Simulation summary

TiSiSe [P4/nmm] | r²SCAN+rVV10 | magnetic moment per atom 0.00 Bohr magnetons per atom